pyrite-type GeO$_2$, temperature: 300, bands: hse06, carriers: electrons, doping: 19 / AMSET (r2SCAN's bands fitted to HSE06's, with spin-orbit coupling) / AMSET-predicted Seebeck coefficient α at 300 K for 10¹⁹ cm⁻³ electron doping: -94 uV/K / AMSET power factor at 300 K and optimal electron doping: 5.0 μW/(cm K²) / (S²σ)_max along the best-performing axis (n-type, T = 300 K, AMSET): 5.0 μW/(cm K²) / AMSET peak σS² along the most favourable axis divided by σS² along the least favourable axis at equal n-type doping and 300 K: 1.0 / zT_max (n-type, 300 K, assumed κ$_{lat}$): 0.14
monoclinic PbIn$_3$Ni$_4$TiZr$_3$Li$_3$ (Cm), temperature: 300, bands: hse06, carriers: electrons, doping: 19 / AMSET without the carriers' screening of phonons (r2SCAN's bands fitted to HSE06's, with spin-orbit coupling) / AMSET-predicted Seebeck coefficient α at 300 K for 10¹⁹ cm⁻³ electron doping: -395 uV/K / AMSET power factor at 300 K and optimal electron doping: 49.1 μW/(cm K²) / (S²σ)_max along the best-performing axis (n-type, T = 300 K, AMSET): 58.7 μW/(cm K²) / AMSET peak σS² along the most favourable axis divided by σS² along the least favourable axis at equal n-type doping and 300 K: 1.5 / zT_max (n-type, 300 K, assumed κ$_{lat}$): 0.90
ZnInGaO4 (Imma), temperature: 300, bands: hse06, carriers: electrons, doping: 19 / AMSET (r2SCAN's bands fitted to HSE06's, with spin-orbit coupling) / AMSET-predicted Seebeck coefficient α at 300 K for 10¹⁹ cm⁻³ electron doping: -114 uV/K / AMSET power factor at 300 K and optimal electron doping: 3.6 μW/(cm K²) / (S²σ)_max along the best-performing axis (n-type, T = 300 K, AMSET): 3.8 μW/(cm K²) / AMSET peak σS² along the most favourable axis divided by σS² along the least favourable axis at equal n-type doping and 300 K: 1.1 / zT_max (n-type, 300 K, assumed κ$_{lat}$): 0.10
ilmenite-type ZnGeO$_3$, temperature: 300, bands: hse06, carriers: electrons, doping: 19 / AMSET (r2SCAN's bands fitted to HSE06's, with spin-orbit coupling) / AMSET-predicted Seebeck coefficient α at 300 K for 10¹⁹ cm⁻³ electron doping: -114 uV/K / AMSET power factor at 300 K and optimal electron doping: 3.3 μW/(cm K²) / (S²σ)_max along the best-performing axis (n-type, T = 300 K, AMSET): 3.4 μW/(cm K²) / AMSET peak σS² along the most favourable axis divided by σS² along the least favourable axis at equal n-type doping and 300 K: 1.1 / zT_max (n-type, 300 K, assumed κ$_{lat}$): 0.09
LaCo4Sn3Sb9 (R3), temperature: 300, bands: hse06, carriers: electrons, doping: 19 / AMSET without the carriers' screening of phonons (r2SCAN's bands fitted to HSE06's, with spin-orbit coupling) / AMSET-predicted Seebeck coefficient α at 300 K for 10¹⁹ cm⁻³ electron doping: -349 uV/K / AMSET power factor at 300 K and optimal electron doping: 72.3 μW/(cm K²) / (S²σ)_max along the best-performing axis (n-type, T = 300 K, AMSET): 73.3 μW/(cm K²) / AMSET peak σS² along the most favourable axis divided by σS² along the least favourable axis at equal n-type doping and 300 K: 1.0 / zT_max (n-type, 300 K, assumed κ$_{lat}$): 0.97
trigonal Ge$_4$SbTe$_4$ (P3m1), temperature: 300, bands: hse06, carriers: electrons, doping: 19 / AMSET without the carriers' screening of phonons (r2SCAN's bands fitted to HSE06's, with spin-orbit coupling) / AMSET-predicted Seebeck coefficient α at 300 K for 10¹⁹ cm⁻³ electron doping: -212 uV/K / AMSET power factor at 300 K and optimal electron doping: 33.2 μW/(cm K²) / (S²σ)_max along the best-performing axis (n-type, T = 300 K, AMSET): 37.4 μW/(cm K²) / AMSET peak σS² along the most favourable axis divided by σS² along the least favourable axis at equal n-type doping and 300 K: 1.7 / zT_max (n-type, 300 K, assumed κ$_{lat}$): 0.68
tetragonal AuZnCuSiTe$_4$ (I$\bar{4}$), temperature: 300, bands: hse06, carriers: electrons, doping: 19 / AMSET without the carriers' screening of phonons (r2SCAN's bands fitted to HSE06's, with spin-orbit coupling) / AMSET-predicted Seebeck coefficient α at 300 K for 10¹⁹ cm⁻³ electron doping: -140 uV/K / AMSET power factor at 300 K and optimal electron doping: 11.3 μW/(cm K²) / (S²σ)_max along the best-performing axis (n-type, T = 300 K, AMSET): 12.8 μW/(cm K²) / AMSET peak σS² along the most favourable axis divided by σS² along the least favourable axis at equal n-type doping and 300 K: 1.5 / zT_max (n-type, 300 K, assumed κ$_{lat}$): 0.23
tetragonal Sr$_4$Sb$_2$Se (I$\bar{4}$2d), temperature: 300, bands: hse06, carriers: electrons, doping: 19 / AMSET without the carriers' screening of phonons (r2SCAN's bands fitted to HSE06's, with spin-orbit coupling) / AMSET-predicted Seebeck coefficient α at 300 K for 10¹⁹ cm⁻³ electron doping: -184 uV/K / AMSET power factor at 300 K and optimal electron doping: 2.0 μW/(cm K²) / (S²σ)_max along the best-performing axis (n-type, T = 300 K, AMSET): 4.8 μW/(cm K²) / AMSET peak σS² along the most favourable axis divided by σS² along the least favourable axis at equal n-type doping and 300 K: 7.7 / zT_max (n-type, 300 K, assumed κ$_{lat}$): 0.06
SrZn2Sb2 (Pnma), temperature: 300, bands: hse06, carriers: electrons, doping: 19 / AMSET without the carriers' screening of phonons (r2SCAN's bands fitted to HSE06's, with spin-orbit coupling) / AMSET-predicted Seebeck coefficient α at 300 K for 10¹⁹ cm⁻³ electron doping: -276 uV/K / AMSET power factor at 300 K and optimal electron doping: 26.5 μW/(cm K²) / (S²σ)_max along the best-performing axis (n-type, T = 300 K, AMSET): 42.4 μW/(cm K²) / AMSET peak σS² along the most favourable axis divided by σS² along the least favourable axis at equal n-type doping and 300 K: 2.6 / zT_max (n-type, 300 K, assumed κ$_{lat}$): 0.50
ZnInGaSnO6 (R3), temperature: 300, bands: hse06, carriers: electrons, doping: 19 / AMSET (r2SCAN's bands fitted to HSE06's, with spin-orbit coupling) / AMSET-predicted Seebeck coefficient α at 300 K for 10¹⁹ cm⁻³ electron doping: -103 uV/K / AMSET power factor at 300 K and optimal electron doping: 3.5 μW/(cm K²) / (S²σ)_max along the best-performing axis (n-type, T = 300 K, AMSET): 3.5 μW/(cm K²) / AMSET peak σS² along the most favourable axis divided by σS² along the least favourable axis at equal n-type doping and 300 K: 1.1 / zT_max (n-type, 300 K, assumed κ$_{lat}$): 0.10